Computed values

Within DFT-PBEsol, an Al_Zn center (site 1 of 2) in Ca2Zn3 (Immm) (dopant: Al, 16.7%) is found to have a density of states within about 0.4 eV of the Fermi level of 0.508 states/eV per atom.
Na2ZnTiSSe3 (Cm) was studied in BEEF-vdW (remark: doubtful), where its hole mass (harmonic mean over directions) equals 1.037 m_e.
In5BN3P3 (P3m1) was studied in PET-MAD-S 1.6 (machine-learned potential), where its bulk modulus equals 98 GPa.
a TiPd4(001) slab (I4/m) (thickness t = 7.7 Å) was studied in r²SCAN+SOC, where its surface energy equals 1.78 J/m2.
A Ge_Bi center (site 2 of 4) in SrLa2Bi9 (P4/mmm) (site fraction 1/18) was studied in SCAN+rVV10, where its density of states within about 0.4 eV of the Fermi level equals 0.527 states/eV per atom.
a BaZn2Si2(100) slab (I4/mmm) (thickness t = 4.4 Å) was studied in PET-OMAD-S (machine-learned potential), where its surface energy equals 0.80 J/m2.
Within DFT-r2SCAN, a F_O center (next to 2 Ca and 4 Sr) in SrCaO2 (P4/mmm) (site fraction 1/16) (remark: doubtful: the moment doesn't fit the electron count, so bands are partly filled on this k-mesh) is found to have a net spin moment of the cell of 0.765 μB and a largest spin moment on one atom of 0.030 μB.
The (101) surface of VPt (P4/mmm) (19.8 Å film) was studied in TM (remark: doubtful: it includes the strain energy of another functional's geometry), where its surface energy equals 2.74 J/m2.
Neutral vanadium on the Al site in V2CoAl (I4/mmm) (simulation box of 32 atoms) was studied in DFT-r2SCAN, where its density of states within about 0.4 eV of the Fermi level equals 0.789 states/eV per atom, its spin polarisation near the Fermi level equals 4.07 % and its largest spin moment on one atom equals 1.057 μB.
Within PET-OMAD-S+D3(BJ) (machine-learned potential), a neutral Ga_i center in GaAlAs2 (Pm) (pure-element reservoirs, 48-atom supercell) is found to have a formation energy of 1.86 eV.
Within DFT (LDA), a neutral V_As center (next to 3 Ga and 1 In) in In5Ga2P5As2 (Cm) (simulation box of 42 atoms) (remark: doubtful) is found to have a net spin moment of the cell of 0.000 μB and a largest spin moment on one atom of 0.000 μB.
An I_Cl center (site 2 of 4) in Sc5CCl8 (C2/m) (site fraction 1/16) was studied in DFT-PBEsol, where its density of states within about 0.4 eV of the Fermi level equals 0.347 states/eV per atom.
Within SOGGA, a Sn_Si center in TiSi2 (P3_212) (site fraction 1/18) is found to have a substitution energy of 1.33 eV.
Within DFT-PBEsol, a Mn_Ni center in LaNi2Al5 (Immm) (site fraction 1/8) is found to have a density of states within about 0.4 eV of the Fermi level of 0.409 states/eV per atom, a spin polarisation near the Fermi level of -5.93 %, a net spin moment of the cell of 1.135 μB and a largest spin moment on one atom of 1.259 μB.
Within DFT (LDA), a Br_O center in AgNCO (P2_1/m) (site fraction 1/8) (remark: doubtful: it includes the strain energy of another functional's geometry) is found to have a substitution energy of 0.83 eV.
Within HISS+SOC, a Ca3InN3(0001) slab (P6_3/m) (thickness t = 10.0 Å) is found to have an ionization energy of 4.74 eV.
SrNiCu2 (R-3m) was studied in DFT-PBEsol, where its formation energy equals -0.03 eV/atom.
Fe3Co7 (P-6m2) was studied in PET-OMat-S (machine-learned potential), where its shear modulus (Hill average) equals 75.74 GPa, its Young's modulus (Hill average) equals 179.5 GPa, its elastic constant C11 equals 222.3 GPa, its elastic constant C12 equals 74.25 GPa, its elastic constant C13 equals 19.71 GPa and its elastic constant C33 equals 193.8 GPa.
TaMnFeSn (F-43m) was studied in PET-OMat-S (machine-learned potential) (remark: without LO-TO splitting), where its highest zone-center phonon frequency equals 268 cm-1.
Within DFT-PBEsol, Mo6PtAg (Pm-3) is found to have a density of states within about 0.4 eV of the Fermi level of 0.908 states/eV per atom.
A Cr_V center in V2GaC MAX phase (site fraction 1/16) was studied in DFT-r2SCAN, where its substitution energy equals 1.16 eV.
Within DFT (LDA), a Ti2FeIr(110) slab (Fm-3m) (thickness t = 6.4 Å) is found to have a calculated band gap of 0.00 eV.
Within DFT-r2SCAN, a Cl_Se center in Sc5SeS4 (R-3m) (site fraction 1/4) is found to have a density of states within about 0.4 eV of the Fermi level of 0.533 states/eV per atom.
A neutral Pd vacancy (site 3 of 4) in Pd13Tl9 (P-3m1) (44-atom cell, Tl-rich) was studied in DFT-PBEsol, where its formation energy equals 0.63 eV.
A Na_In center in wurtzite InAs (site fraction 1/18) was studied in AM05 (remark: doubtful: the moment doesn't fit the electron count, so bands are partly filled on this k-mesh), where its net spin moment of the cell equals 0.721 μB and its largest spin moment on one atom equals 0.077 μB.
Within r²SCAN+rVV10, a RbLiRhF6(11-20) slab (P312) (thickness t = 7.9 Å) is found to have a net magnetic moment of 0.11 μB/atom.
ZrTe (P-6m2) was studied in DFT-PBEsol, where its calculated band gap equals 0.00 eV.
HfTa4VC4 (P2/m) was studied in r²SCAN+SOC, where its density of states within about 0.4 eV of the Fermi level equals 0.320 states/eV per atom.
Within SevenNet-l3i5 (machine-learned potential), Pd4Co3NiGe4 (I-42m) is found to have a bulk modulus of 166 GPa.
A neutral V_Sc center (site 3 of 3) in Sc5AuAl4 (P4/mmm) (pure-element reservoirs, 40-atom supercell) was studied in MACE-MPA-0 (machine-learned potential), where its formation energy equals 1.72 eV.
Within rev-vdW-DF2, a neutral V_Ba center in BaSeS (Cmcm) (pure-element reservoirs, 30-atom supercell) (remark: doubtful: it includes the strain energy of another functional's geometry) is found to have a formation energy of 5.43 eV.
A P_S center (site 3 of 5) in Zr3Ti2S10 (P-1) (site fraction 1/20) was studied in r²SCAN+D3(BJ), where its calculated widest gap near the Fermi level equals 0.299 eV and its calculated gap between filled and empty levels equals 0.000 eV.